{"formula": "F12K2Ti3", "sg": "No. 107", "xc": "r2SCAN+U", "largest atomic moment [μB]": 0.67, "magnetisation [T]": 0.00, "lead of parallel spins over the best other order [meV per magnetic atom]": -17}
{"formula": "F2Mg2O", "sg": "No. 164", "xc": "r2SCAN+rVV10", "exfoliation energy [meV/Å²]": 18.7}
{"formula": "AlFe2Mn", "sg": "No. 139", "xc": "r²SCAN", "density [g/cm³]": 6.35, "cohesive energy [eV/atom]": 4.14, "states at Fermi level [per eV per atom]": 0.73}
{"formula": "O8P2Rb2V", "sg": "No. 62", "xc": "r²SCAN", "strongest hopping in the frontier d bands [eV]": 0.016, "spread of the frontier d orbitals' levels [eV]": 0.00, "width of the frontier d band [eV]": 0.14, "dimensions in which the strong hoppings join the ions": 2}